We ran optB88-vdW//rev-vdW-DF2 on the reaction Ru(chd)(CO)3(g) + 3 N2O(g) → Ru(s) + C6H6(g) + 3 CO2(g) + H2(g) + 3 N2(g) (chd: 1,3-cyclohexadiene) (remark: this method missed its lab check, putting depositions too far uphill) and found that its ΔE_rxn (electronic) is -8.04 eV, its free energy of reaction, ΔG_r, at 200 °C and a partial pressure of 1 bar for each gas is -10.83 eV, its free energy of reaction, ΔG_r, at 300 °C and a partial pressure of 1 bar for each gas is -11.34 eV and its free energy of reaction, ΔG_r, at 400 °C and a partial pressure of 1 bar for each gas is -11.86 eV.
When the reaction Ta(CH3O)5(g) + Si2H6(g) → TaSi2(s) + 5 CO(g) + 21/2 H2(g) is calculated with r2SCAN+rVV10//rev-vdW-DF2 (remark: this method missed its lab check, putting depositions too far uphill), the ΔE_rxn (electronic) is 11.01 eV, the free energy of reaction, ΔG_r, at 200 °C and a partial pressure of 1 bar for each gas is 1.01 eV, the free energy of reaction, ΔG_r, at 300 °C and a partial pressure of 1 bar for each gas is -0.66 eV and the free energy of reaction, ΔG_r, at 400 °C and a partial pressure of 1 bar for each gas is -2.34 eV.
We ran rev-vdW-DF2 on the reaction Rh(CH2CHCH2)(CO)2(g) + 21/2 H2O2(g) → Rh(s) + 5 CO2(g) + 13 H2O(g) (remark: this method missed its lab check, putting depositions too far uphill) and found that its ΔE_rxn (electronic) is -33.88 eV, its free energy of reaction, ΔG_r, at 200 °C and a partial pressure of 1 bar for each gas is -37.91 eV, its free energy of reaction, ΔG_r, at 300 °C and a partial pressure of 1 bar for each gas is -38.72 eV and its free energy of reaction, ΔG_r, at 400 °C and a partial pressure of 1 bar for each gas is -39.50 eV.
When the reaction 3 Al(C2H5)3(g) + RhF6(g) → RhAl(s) + 2 AlF3(g) + 9 C2H4(g) + 9/2 H2(g) is calculated with optB88-vdW//rev-vdW-DF2 (remark: this method missed its lab check, putting depositions too far uphill), the ΔE_rxn (electronic) is -8.98 eV, the free energy of reaction, ΔG_r, at 200 °C and a partial pressure of 1 bar for each gas is -17.45 eV, the free energy of reaction, ΔG_r, at 300 °C and a partial pressure of 1 bar for each gas is -18.94 eV and the free energy of reaction, ΔG_r, at 400 °C and a partial pressure of 1 bar for each gas is -20.42 eV.
When the reaction 3 MoO2Cl2(g) + 5 Si2Cl6(g) + 6 H2(g) → Mo3Si(s) + 9 SiCl4(g) + 6 H2O(g) is calculated with rev-vdW-DF2 (remark: this method missed its lab check, putting depositions too far uphill), the ΔE_rxn (electronic) is -4.59 eV, the free energy of reaction, ΔG_r, at 200 °C and a partial pressure of 1 bar for each gas is -4.07 eV, the free energy of reaction, ΔG_r, at 300 °C and a partial pressure of 1 bar for each gas is -4.15 eV and the free energy of reaction, ΔG_r, at 400 °C and a partial pressure of 1 bar for each gas is -4.20 eV.
When the reaction WO2Cl2(g) + 12 SiHCl3(g) → WSi2(s) + 8 SiCl4(g) + 2 SiCl3OH(g) + 5 H2(g), per WO2Cl2 consumed is calculated with optB88-vdW//rev-vdW-DF2 (remark: this method missed its lab check, putting depositions too far uphill), the ΔE_rxn (electronic) is -2.68 eV, the free energy of reaction, ΔG_r, at 200 °C and a partial pressure of 1 bar for each gas is -2.79 eV, the free energy of reaction, ΔG_r, at 300 °C and a partial pressure of 1 bar for each gas is -2.82 eV and the free energy of reaction, ΔG_r, at 400 °C and a partial pressure of 1 bar for each gas is -2.84 eV.
When the reaction 7 AlH3(N(CH3)3)(g) + TiCl4(g) → Al3Ti(s) + 4 AlH2Cl(g) + 7 N(CH3)3(g) + 13/2 H2(g) is calculated with optB88-vdW//rev-vdW-DF2 (remark: this method missed its lab check, putting depositions too far uphill), the ΔE_rxn (electronic) is 3.47 eV, the free energy of reaction, ΔG_r, at 200 °C and a partial pressure of 1 bar for each gas is -3.05 eV, the free energy of reaction, ΔG_r, at 300 °C and a partial pressure of 1 bar for each gas is -4.29 eV and the free energy of reaction, ΔG_r, at 400 °C and a partial pressure of 1 bar for each gas is -5.52 eV.
We ran r2SCAN+rVV10//rev-vdW-DF2 on the reaction MoO2I2(g) + 1/2 chd(g) → Mo(s) + 1/3 C6H6(g) + CO2(g) + 2 HI(g) (chd: 1,3-cyclohexadiene) (remark: this method missed its lab check, putting depositions too far uphill) and found that its ΔE_rxn (electronic) is 1.46 eV, its free energy of reaction, ΔG_r, at 200 °C and a partial pressure of 1 bar for each gas is 0.16 eV, its free energy of reaction, ΔG_r, at 300 °C and a partial pressure of 1 bar for each gas is -0.06 eV and its free energy of reaction, ΔG_r, at 400 °C and a partial pressure of 1 bar for each gas is -0.29 eV.
When the reaction Mo(CO)6(g) + 4 SiH3Cl(g) → MoSi2(s) + 2 SiCl2(g) + 6 CO(g) + 6 H2(g) is calculated with RPBE//rev-vdW-DF2 (remark: this method missed its lab check, putting depositions too far uphill), the ΔE_rxn (electronic) is 5.71 eV, the free energy of reaction, ΔG_r, at 200 °C and a partial pressure of 1 bar for each gas is -0.44 eV, the free energy of reaction, ΔG_r, at 300 °C and a partial pressure of 1 bar for each gas is -1.59 eV and the free energy of reaction, ΔG_r, at 400 °C and a partial pressure of 1 bar for each gas is -2.74 eV.
When the reaction 5/2 TiAl(s) + TiF4(g) → 7/6 Ti3Al(s) + 4/3 AlF3(s) is calculated with rev-vdW-DF2 (remark: this method missed its lab check, putting depositions too far uphill), the ΔE_rxn (electronic) is -2.31 eV, the free energy of reaction, ΔG_r, at 200 °C and a partial pressure of 1 bar for each gas is -1.17 eV, the free energy of reaction, ΔG_r, at 300 °C and a partial pressure of 1 bar for each gas is -0.95 eV and the free energy of reaction, ΔG_r, at 400 °C and a partial pressure of 1 bar for each gas is -0.74 eV.
We ran RPBE//rev-vdW-DF2 on the reaction IrCp(CO)2(g) + 15/2 H2(g) → Ir(s) + 2 CO(g) + 5 CH4(g) (remark: this method missed its lab check, putting depositions too far uphill) and found that its ΔE_rxn (electronic) is -5.26 eV, its free energy of reaction, ΔG_r, at 200 °C and a partial pressure of 1 bar for each gas is -3.74 eV, its free energy of reaction, ΔG_r, at 300 °C and a partial pressure of 1 bar for each gas is -3.64 eV and its free energy of reaction, ΔG_r, at 400 °C and a partial pressure of 1 bar for each gas is -3.51 eV.
When the reaction Co(iPr-dad)2(g) + Al(CH3CH(CH2)CH3)3(g) → CoAl(s) + 8 CH3CCH(g) + 4 HCN(g) + 23/2 H2(g) (iPr-dad: 1,4-diisopropyl-1,4-diazabutadiene) is calculated with r2SCAN+rVV10//rev-vdW-DF2 (remark: this method missed its lab check, putting depositions too far uphill), the ΔE_rxn (electronic) is 29.12 eV, the free energy of reaction, ΔG_r, at 200 °C and a partial pressure of 1 bar for each gas is 10.35 eV, the free energy of reaction, ΔG_r, at 300 °C and a partial pressure of 1 bar for each gas is 7.16 eV and the free energy of reaction, ΔG_r, at 400 °C and a partial pressure of 1 bar for each gas is 3.94 eV.
When the reaction Ru(tmm)(CO)3(g) → Ru(s) + 4 C(s) + 3/2 CO2(g) + 3/2 CH4(g) (tmm: trimethylenemethane) is calculated with rev-vdW-DF2 (remark: this method missed its lab check, putting depositions too far uphill), the ΔE_rxn (electronic) is -3.36 eV, the free energy of reaction, ΔG_r, at 200 °C and a partial pressure of 1 bar for each gas is -4.34 eV, the free energy of reaction, ΔG_r, at 300 °C and a partial pressure of 1 bar for each gas is -4.53 eV and the free energy of reaction, ΔG_r, at 400 °C and a partial pressure of 1 bar for each gas is -4.72 eV.
When the gas-to-solid reaction forming one NbSi2(s) from NbCl5(g) and 9/2 SiH3CH3(g), with 5/2 SiCl2(g), 27/4 H2(g) and 9/2 CH3(g) as by-products is calculated with optB88-vdW//rev-vdW-DF2 (remark: this method missed its lab check, putting depositions too far uphill), the ΔE_rxn (electronic) is 11.38 eV, the free energy of reaction, ΔG_r, at 200 °C and a partial pressure of 1 bar for each gas is 5.44 eV, the free energy of reaction, ΔG_r, at 300 °C and a partial pressure of 1 bar for each gas is 4.38 eV and the free energy of reaction, ΔG_r, at 400 °C and a partial pressure of 1 bar for each gas is 3.31 eV.
We ran optB88-vdW//rev-vdW-DF2 on the reaction 3 Al(CH3CH(CH2)CH3)3(g) + 1/2 [Cu(iPr-amd)]2(g) → CuAl2(s) + Al(CH3CH(CH2)CH3)2(iPr-amd)(g) + 7 CH3C(CH2)CH3(g) + 7/2 H2(g) (iPr-amd: N,N'-diisopropylacetamidinate) (remark: this method missed its lab check, putting depositions too far uphill) and found that its ΔE_rxn (electronic) is 2.54 eV, its free energy of reaction, ΔG_r, at 200 °C and a partial pressure of 1 bar for each gas is -4.03 eV, its free energy of reaction, ΔG_r, at 300 °C and a partial pressure of 1 bar for each gas is -5.19 eV and its free energy of reaction, ΔG_r, at 400 °C and a partial pressure of 1 bar for each gas is -6.36 eV.
When the reaction Ni(acac)2(g) + AlI3(g) + 5/2 H2(g) → NiAl(s) + 2 CH3CCC(CH3)O(g) + 2 H2O(g) + 3 HI(g) (acac: acetylacetonate) is calculated with rev-vdW-DF2 (remark: this method missed its lab check, putting depositions too far uphill), the ΔE_rxn (electronic) is 5.18 eV, the free energy of reaction, ΔG_r, at 200 °C and a partial pressure of 1 bar for each gas is 2.59 eV, the free energy of reaction, ΔG_r, at 300 °C and a partial pressure of 1 bar for each gas is 2.07 eV and the free energy of reaction, ΔG_r, at 400 °C and a partial pressure of 1 bar for each gas is 1.56 eV.
When the reaction 3 Ir(Me-amd)(CO)2(g) + 5/2 Si2H6(g) → Ir3Si5(s) + 3 CH3CHNCH3(g) + 3 HCN(g) + 6 CO(g) + 9 H2(g) (Me-amd: N,N'-dimethylacetamidinate) is calculated with RPBE//rev-vdW-DF2 (remark: this method missed its lab check, putting depositions too far uphill), the ΔE_rxn (electronic) is 3.14 eV, the free energy of reaction, ΔG_r, at 200 °C and a partial pressure of 1 bar for each gas is -7.42 eV, the free energy of reaction, ΔG_r, at 300 °C and a partial pressure of 1 bar for each gas is -9.32 eV and the free energy of reaction, ΔG_r, at 400 °C and a partial pressure of 1 bar for each gas is -11.23 eV.
When the reaction Ni(CH2CHCH2)2(g) + 2/3 Si3H8(g) → NiSi2(s) + 2 CH3CHCH2(g) + 5/3 H2(g) is calculated with RPBE//rev-vdW-DF2 (remark: this method missed its lab check, putting depositions too far uphill), the ΔE_rxn (electronic) is -2.77 eV, the free energy of reaction, ΔG_r, at 200 °C and a partial pressure of 1 bar for each gas is -3.81 eV, the free energy of reaction, ΔG_r, at 300 °C and a partial pressure of 1 bar for each gas is -4.04 eV and the free energy of reaction, ΔG_r, at 400 °C and a partial pressure of 1 bar for each gas is -4.27 eV.
We ran r2SCAN+rVV10//rev-vdW-DF2 on the reaction Ir(acac)3(g) + Al(CH3CH(CH2)CH3)3(g) → IrAl(s) + 9/2 CH2CCHCCH(g) + 3/2 CO2(g) + 3 CO(g) + 15 H2(g) (acac: acetylacetonate) (remark: this method missed its lab check, putting depositions too far uphill) and found that its ΔE_rxn (electronic) is 29.09 eV, its free energy of reaction, ΔG_r, at 200 °C and a partial pressure of 1 bar for each gas is 9.93 eV, its free energy of reaction, ΔG_r, at 300 °C and a partial pressure of 1 bar for each gas is 6.74 eV and its free energy of reaction, ΔG_r, at 400 °C and a partial pressure of 1 bar for each gas is 3.52 eV.
We ran r2SCAN+rVV10//rev-vdW-DF2 on the reaction 32 Mo(s) + Mo(acac)3(g) → 15 Mo2C(s) + 3 MoO2(s) + 21/2 H2(g) (acac: acetylacetonate) (remark: this method missed its lab check, putting depositions too far uphill) and found that its ΔE_rxn (electronic) is -10.94 eV, its free energy of reaction, ΔG_r, at 200 °C and a partial pressure of 1 bar for each gas is -18.20 eV, its free energy of reaction, ΔG_r, at 300 °C and a partial pressure of 1 bar for each gas is -19.13 eV and its free energy of reaction, ΔG_r, at 400 °C and a partial pressure of 1 bar for each gas is -20.11 eV.
When the reaction 3/2 TiSi(s) + SiH3Cl(g) → 5/4 TiSi2(s) + 1/4 TiCl4(g) + 3/2 H2(g) is calculated with RPBE//rev-vdW-DF2 (remark: this method missed its lab check, putting depositions too far uphill), the ΔE_rxn (electronic) is -0.21 eV, the free energy of reaction, ΔG_r, at 200 °C and a partial pressure of 1 bar for each gas is -0.59 eV, the free energy of reaction, ΔG_r, at 300 °C and a partial pressure of 1 bar for each gas is -0.66 eV and the free energy of reaction, ΔG_r, at 400 °C and a partial pressure of 1 bar for each gas is -0.74 eV.
We ran rev-vdW-DF2 on the reaction Ti(N(CH3)2)3Cp(g) + Al(CH3)3(g) → TiAl(s) + 15/4 C2H4(g) + 3 HCN(g) + 7/2 CH4(g) (remark: this method missed its lab check, putting depositions too far uphill) and found that its ΔE_rxn (electronic) is 6.26 eV, its free energy of reaction, ΔG_r, at 200 °C and a partial pressure of 1 bar for each gas is 0.01 eV, its free energy of reaction, ΔG_r, at 300 °C and a partial pressure of 1 bar for each gas is -1.17 eV and its free energy of reaction, ΔG_r, at 400 °C and a partial pressure of 1 bar for each gas is -2.34 eV.
When the reaction Ni(iPr-dad)2(g) + 2 SiH3Cl(g) → NiSi(s) + 10/3 CH3CHCH2(g) + SiCl2(g) + 2 CH3CN(g) + 2 HCN(g) + 5 H2(g) (iPr-dad: 1,4-diisopropyl-1,4-diazabutadiene) is calculated with RPBE//rev-vdW-DF2 (remark: this method missed its lab check, putting depositions too far uphill), the ΔE_rxn (electronic) is 4.35 eV, the free energy of reaction, ΔG_r, at 200 °C and a partial pressure of 1 bar for each gas is -4.58 eV, the free energy of reaction, ΔG_r, at 300 °C and a partial pressure of 1 bar for each gas is -6.19 eV and the free energy of reaction, ΔG_r, at 400 °C and a partial pressure of 1 bar for each gas is -7.81 eV.
We ran RPBE//rev-vdW-DF2 on the reaction 3/4 WSi2(s) + WCl6(g) → 7/4 W(s) + 3/2 SiCl4(g) (remark: this method missed its lab check, putting depositions too far uphill) and found that its ΔE_rxn (electronic) is -2.68 eV, its free energy of reaction, ΔG_r, at 200 °C and a partial pressure of 1 bar for each gas is -3.10 eV, its free energy of reaction, ΔG_r, at 300 °C and a partial pressure of 1 bar for each gas is -3.18 eV and its free energy of reaction, ΔG_r, at 400 °C and a partial pressure of 1 bar for each gas is -3.26 eV.